First-principles data

DFT-r2SCAN predicts that the (110) surface of Rb2AgNiF6 [Fm-3m] (8.9 Å film) has a density of states within about 0.2 eV of the Fermi energy of 0.108 states/eV per atom, a near-EF spin polarization of 100 % and a maximum spin magnetic moment on a single atom of 1.194 μB.
DFT-PBEsol predicts that a slab model of the (001) surface of MoPt₆Ni₅ (thickness ≈ 11 Å, indexed as {110} in the underlying tetragonal cell) has a density of states within about 0.2 eV of the Fermi energy of 1.216 states/eV per atom, a near-EF spin polarization of -33.07 % and a maximum spin magnetic moment on a single atom of 0.527 μB.
DFT (LDA) predicts that a (100) slab of TiCo₂NiSi₂ [Pmn2₁] (5.4 Å thin film) has a density of states within about 0.2 eV of the Fermi energy of 0.789 states/eV per atom.
HISS+SOC gives a (112̄0) slab of Zr₂ZnN [R3̄m] (4.9 Å thin film) a density of states within about 0.2 eV of the Fermi energy of 0.423 states/eV per atom.
DFT-r2SCAN gives a (112̄0) slab of Zr₂SbP [P6₃/mmc] (3.8 Å thin film) a density of states within about 0.2 eV of the Fermi energy of 0.477 states/eV per atom.
DFT-PBEsol gives a (100) slab of Hf₆C₃N₂O [C2/m] (6.8 Å thin film) a density of states within about 0.2 eV of the Fermi energy of 0.229 states/eV per atom.
DFT-HSE06 gives a slab model of the (100) surface of CaScTaIr₂ (thickness ~9 Å, Cu replacing the outermost Ir atoms) a density of states within about 0.2 eV of the Fermi energy of 0.470 states/eV per atom, a near-EF spin polarization of 9.53 % and a maximum spin magnetic moment on a single atom of 0.751 μB.
vdW-DF-cx predicts that a (101) slab of Ir₄Cu [I4/m] (6.4 Å thin film) has a density of states within about 0.2 eV of the Fermi energy of 1.183 states/eV per atom.
DFT (LDA) predicts that a slab model of the (010) surface of Pd₅Ag (thickness: approx. 12 Å) has a density of states within about 0.2 eV of the Fermi energy of 1.495 states/eV per atom.
WC gives a slab model of the (111) surface of Sr₂Rh (thickness: approx. 8 Å) a density of states within about 0.2 eV of the Fermi energy of 1.035 states/eV per atom.
DFT-PBEsol gives a (001) slab of CrIrCo₂ [Cmcm] (8.0 Å thin film) (remark: doubtful) a density of states within about 0.2 eV of the Fermi energy of 1.100 states/eV per atom, a near-EF spin polarization of -39.11 % and a maximum spin magnetic moment on a single atom of 1.853 μB.
DFT-PBEsol gives the (100) surface of Y5SiSe4 [I4/m] (4.5 Å film) a density of states within about 0.2 eV of the Fermi energy of 0.527 states/eV per atom.